Formula	Space group	Case	Functional	IP [eV]	observed
ordered LiNbSe1.5S0.5	P3m1	(11-20) face, film 8.6 angstroms in thickness	vdW-DF3-opt2	4.6	-
Ca6S5	C2/m	(010) face, film 17.9 angstroms in thickness	DFT (LDA)	3.2	-
BaAgBi	P4/nmm	(100) face, film 5.0 angstroms in thickness	r2SCAN+D3(BJ)-ATM	2.7	-
Cd4AsSe2I	I-42m	(100) surface, 15.6 Å film	DFT (LDA)	5.2	-
ordered Hg0.6Zn0.4Te	C2	(100) face, film 20.0 angstroms in thickness	r2SCAN+D3(BJ)	5.5	-
Li2SnO3 (lithium stannate)	Cmc2_1	(100) face, film 10.1 angstroms in thickness	optB88-vdW	6.4	-
Ag2HgGeS2Te2	Fmm2	(110) face, film 15.0 angstroms in thickness	DFT-PBEsol	4.9	-
α-quartz SiO2	P3221	(0001) surface, 5.5 Å film	HSE06@PBE	9.6	SiO2 (amorphous): ionisation energy 9.4 eV
MgCd3S2Te2	Cm	(010) surface, 8.7 Å film	DFT-HSE06	6.2	-
Bi2Te2Se	P2_1/m	(010) face, film 8.7 angstroms in thickness	SG4	5.2	-
BeCN2	I-4m2	(100) face, film 14.8 angstroms in thickness	DFT-r2SCAN	6.3	-
Ba2SeH2	P-3m1	(10-11) surface, 10.4 Å film	SCAN+rVV10	3.1	-